When an isolated Mg adatom at a close-packed step edge of Rh(100) is calculated with RPBE, the E(step foot) − E(terrace) is -0.386 eV. When an O atom (bonded to 2 In and 1 Ga; 3.07 Å from the defect) at interstitial H (charge -1; as a hydroxyl; nearest metals In at 2.4 Å, Ga at 2.4 Å, Ga at 2.5 Å, Ga at 2.8 Å and Ga at 3.1 Å) in amorphous ternary oxide containing indium and gallium in a mole ratio of 1 to 1 is calculated with r2SCAN (remark: not checked against measurements; a learned potential made the glass; it may ionize in a larger cell; metals trap two of the electrons, and in HSE06 such forms are almost never as stable as charge +1; without the cell's charged background, about 0.2 eV higher per unit of positive charge; with the core hole its sign may differ), the O 1s BE shift (initial state only) vs. mean O BE of the defect-free film is 0.22 eV and the ΔEB(O 1s, initial state) with respect to the same site in the defect-free cell is 0.40 eV. We ran r2SCAN on a Ga atom (bonded to 4 O; 2.39 Å from the defect) at interstitial H (charge +1; as a hydroxyl; nearest metals Ga at 2.4 Å, Zn at 2.6 Å, Ga at 2.6 Å, Zn at 3.1 Å and Ga at 3.1 Å) in amorphous ternary oxide containing gallium and zinc in a mole ratio of 5 to 1 (remark: such values missed their lab check; a learned potential made the glass; includes a lasting rearrangement of the glass) and found that its gallium-71 quadrupolar coupling C_Q is 27.7 MHz and its EFG tensor asymmetry is 0.31. We ran r2SCAN on the B–B complex (B(Ga)–B(Ga)) in gallium nitride (charge +1, C1 symmetry, local vibrational mode: the 12th highest of 13 found about its light atoms, in a phonon gap) (remark: its lab check passed, but had no case like this; further local modes may be missing) and found that its ω_harm is 404 cm⁻¹ and its harmonic frequency with both ¹¹B atoms of the defect replaced by ¹⁰B is 408 cm⁻¹. We ran HSE06 on r²SCAN geometries on a hydroxyl's O at interstitial H (charge +1) in amorphous In-Ga oxide (In:Ga = 3:1) (remark: such values missed their lab check; a learned potential made the glass; some sites aren't minima in HSE06; some sites include a lasting rearrangement of the glass) and found that its average magnitude of C_Q = e²qQ/h for ¹⁷O across 33 sites is 5.31 MHz, its minimum magnitude of the ¹⁷O quadrupolar coupling constant C_Q over 33 sites is 3.56 MHz, its unsigned ¹⁷O QCC (C_Q), max. over 33 sites is 6.86 MHz, its ¹⁷O C_Q magnitude std. dev. (1σ, 33 sites) is 0.92 MHz, its ¹⁷O NMR quadrupolar coupling magnitude abs(C_Q), averaged over the 9 sites with 2 O–In and 1 O–Ga bonds each is 5.17 MHz and its mean absolute value of C_Q(O-17) over the 17 sites bonded to 3 In is 5.10 MHz. We ran r²SCAN-D4/SMD//B3LYP-D4 on the aqueous cleavage of the Sn-O bond of Sn(OH)3-OSn(OH)3 (a cluster model of SnO2) by F⁻ (6 further explicit waters, etchant at 1 mol/L, a path on which the metal first binds the new group) (remark: this method missed its lab check; the change with temperature is unreliable; rough, as its top isn't a saddle; the metal has fewer neighbors than in many solids, so may react far more easily than its film; the metal may hold too few waters; ωB97M-V's barriers on metals are below measured ones; forms with a further bridge, which can be much lower, were left out) and found that its base-10 logarithm of the per-bond Eyring rate in s⁻¹ at 80 °C and an etchant concentration of 1 mol L⁻¹ is 5.7. When an ordered monolayer of the alkene C6H12 (C-H* + R-CH=CH2 → C-CH2CH2R*, R = butyl) on H-terminated diamond(111), with one H on each top C atom is calculated with optB88-vdW on rev-vdW-DF2 geometries (remark: not checked against measurements; a small difference, which magnifies errors), the ΔE per added molecule (3.65 → 4.56 molecules/nm², ΔE < 0 favorable) is -1.0 eV and the ΔE per added molecule (4.56 → 5.21 molecules/nm², ΔE < 0 favorable) is -0.6 eV. When one impact of a neutral 25 eV Ar atom on initially bare monoclinic HfO2(-111), after adding 10.7 HF per nm² (incident along the normal, aimed at a point 0.1 Å from the highest Hf atom, on a line that passes 1.08 Å from F 1.5 Å above the top and 1.79 Å from F 0.9 Å above the top, slab at 0 K, depths below the host's highest atom, negative above it) is calculated with r²SCAN molecular dynamics (remark: the total energy wasn't well conserved; one trajectory, not a mean), the ΔE_pot(t = 44 fs) is 7.93 eV, the ΔE_pot(t = 57.5 fs) is 9.76 eV, the ΔE_pot(t = 71 fs) is 10.70 eV, the ΔE_pot(t = 83.6 fs) is 10.17 eV, the ΔE_pot(t = 124.1 fs) is 12.67 eV and the ΔE_pot(t = 490.3 fs) is 9.53 eV. When the SiH₂Cl₂ adsorption complex on clean Ag(111) (coverage 0.87 per nm², intact) is calculated with r²SCAN+rVV10, the E_def,surf is 0.00 eV, the adsorbate strain energy (distortion/interaction analysis) is 0.00 eV, the interaction energy between the deformed adsorbate and the deformed surface is -0.48 eV, the Ec^nl contribution to E_ads is -0.32 eV, the ΔZPVE upon adsorption is 0.00 eV and the highest-frequency harmonic mode of the adsorbate is 2271 cm⁻¹. When a shorted metal-ferroelectric-metal structure of Pca2_1 ZrO₂(001) with Ti-terminated TiN(111) as top and bottom electrodes (8 cation planes thick, rock-salt TiN strained to fit the film, abrupt single-domain model, polarization counted from cubic fluorite, with 1 O removed for each outermost cation at its top interface, polarized away from the top interface) is calculated with LDA on r²SCAN+rVV10 geometries (remark: not checked against measurements; a band edge is near the Fermi level in r2SCAN+rVV10, so carriers may spill into the film; electrons in the film probably pin an interface's barrier; a band edge is near the Fermi level in r2SCAN+rVV10, so carriers may spill into the film in the reference capacitor; electrons in the film probably pin an interface's barrier in the reference capacitor), the top-contact Schottky barrier for electrons minus that of the stoichiometric contact is 0.22 eV. When atomic O on the N-terminated ε-TaN(10-11) surface (the most weakly bound atom of an adsorbed layer of 9.5 O atoms/nm² (8 per cell), with the others left on the surface, most stable site) is calculated with rev-vdW-DF2 (remark: the layer reconstructs the surface, and other reconstructions may be lower; metastable, as a structure with a displaced host atom lies lower), the largest O-induced displacement of a host atom (all O atoms in the cell combined) is 1.80 angstrom and the host-lattice strain energy per cell due to all O atoms is 14.18 eV. When the band of the rock of CH3 bonded to Al (the higher in wavenumber of 2 such; one mode per cell) at the reacting site after the step AlMe2(OiPr) → AlMe(OiPr)* + Me* on clean Ru(0001) (1.0 nm² cell) is calculated with PBEsol (remark: not checked against measurements; the product may have lower forms), the IIR per cell (E ⊥ surface) is 25 km/mol. When the reaction SiH3Cl* → SiH2Cl* + H* on Si-terminated IrSi(011) (axes b < a < c) precovered with 2.5 CH2CHCH2 per nm² (1.57 nm² cell) is calculated with RPBE//rev-vdW-DF2 (remark: not checked against measurements), the reaction energy for separately adsorbed reactants and products is -1.37 eV. When Ni(dmap)2 adsorbed on Ni/Si-terminated NiSi(111) precovered with 10.4 O per nm² (1.54 nm² cell, dmap: 1-dimethylamino-2-propoxide) is calculated with rev-vdW-DF2 (remark: this method missed its lab check on clean surfaces; the surface itself rearranges; the layer rearranges into a lower form than its reference; an adsorbed state may be short-lived; the layer has a lower arrangement that the search missed; may include a further rebuilding of the surface), the chemisorption or physisorption energy (negative if bound) is -3.17 eV. We ran RPBE on rescaled r²SCAN geometries on the F interstitial (Fᵢ) in zirconium (#194) (under 1 bar each of HF and H2, if no compound forms) (remark: not checked against measurements; beyond the dilute limit, so only a formal value) and found that its log10 of the equilibrium concentration of dissolved F in atoms per host atom at 100 °C is 4.4, its log10 of the equilibrium concentration of dissolved F in atoms per host atom at 400 °C is 0.5 and its log10 of the equilibrium concentration of dissolved F in atoms per host atom at 800 °C is -1.3. When a surface Y atom (bonded to 5 O, and to S of the adsorbate; 0.9 Å below the adsorbate-free surface's top heavy atom; one of 3 alike) beside reacted EtSH (split into C2H5S (on Y) and H (on O)) on clean bixbyite Y₂O₃(111) surface (coverage 0.52 per nm²) is calculated with r²SCAN ΔSCF on r²SCAN+rVV10 geometries (remark: its lab check passed, but had no case like this; its calibration, in a metal, may not carry over; other products may be lower; less sure for a transition metal in a compound), the EB(Y 3d5/2) (adsorbate-free surface E_vac = 0, calibrated to one experimental line) is 160.90 eV. We ran HSE06 ΔSCF on r²SCAN geometries on a Zn atom (neighbours O at 1.98, 2.02, 2.08, 2.14 and 2.17 Å; nearest metal In at 2.89 Å) in In-Ga-Zn oxide (amorphous, 3:1:1 metal atomic ratio) (defect-free, quenched sample 7) (remark: not checked against measurements; a learned potential made the glass) and found that its Zn 2p BE shift vs. mean Zn BE of the defect-free film is -0.02 eV. We ran r2SCAN on α-Ga₂O₃:Sn (R-3c) with Sn_Ga on 3.12% of Ga sites, 1.3×10²¹ cm⁻³ (periodic array of neutral dopants, at the undoped r2SCAN lattice, no spin-orbit coupling) (remark: the same calculation in HSE06 missed its lab check) and found that its calculated ΔEg on doping (host-like band edges) is -0.068 eV. We ran r²SCAN+rVV10 on monoclinic (P21/c) HfO2 with La on 6.25% of the cation sites and compensating vacancies on 1.56% of the O sites (clamped to the polar phase's (111) plane at +3% biaxial strain, in its own lowest orientation, one quasi-random Hf30La2O63 cell) and found that its mean Born effective charge on La atoms is 4.31 e, its mean Born effective charge on Hf atoms is 5.13 e and its mean Born effective charge on O atoms is -2.58 e. When strontium- and titanium-codoped wurtzite GaN, with 4.17% and 4.17% of cation sites occupied, respectively (stress-free, one quasi-random Ga44Sr2Ti2N48 cell, uniform polarization reversal through the layered hexagonal structure) is calculated with HSE06 on r²SCAN+rVV10 geometries, the calculated Eg (at the transition state) is 2.62 eV. We ran PBEsol on the tetragonal (P42/nmc) phase of ZrO₂ with cation-site Al on 3.12% of cation sites and anion-site H on 1.56% of anion sites (stress-free, one quasi-random Zr31AlO63H cell) (remark: not checked against measurements) and found that its orientationally averaged ε∞ is 5.55. We ran r2SCAN on an In atom (bonded to 5 O; 2.90 Å from the defect) at interstitial H (charge +1; as a hydroxyl; nearest metals Zn at 2.3 Å, Zn at 2.3 Å, Zn at 2.6 Å, Zn at 2.6 Å and Zn at 2.7 Å) in amorphous ternary oxide containing indium and zinc in a mole ratio of 1 to 5 (remark: not checked against measurements; a learned potential made the glass; without the cell's charged background, about 0.2 eV higher per unit of positive charge; with the core hole its sign may differ) and found that its In 1s BE shift (initial state only) vs. mean In BE of the defect-free film is 0.04 eV and its ΔEB(In 1s, initial state) with respect to the same site in the defect-free cell is -0.10 eV. We ran DD-RSH-CAM on substitutional Bi (Bi(Te)) in tellurium-I (remark: this method missed its lab check) and found that its q_max (stable charge states) is 0.00 e and its q_min (lowest stable charge state) is -1 e. When an O atom (bonded to 1 In and 3 Zn; 3.46 Å from the defect) at an O vacancy (charge +2; the missing O was bonded to 4 Zn; nearest metals Zn at 1.8 Å, Zn at 1.9 Å, Zn at 2.0 Å, Zn at 2.1 Å and Zn at 3.0 Å) in amorphous ternary oxide containing indium and zinc in a mole ratio of 1 to 3 is calculated with HSE06 on r²SCAN geometries (remark: such values missed their lab check; a learned potential made the glass), the oxygen-17 quadrupolar coupling C_Q is 1.19 MHz.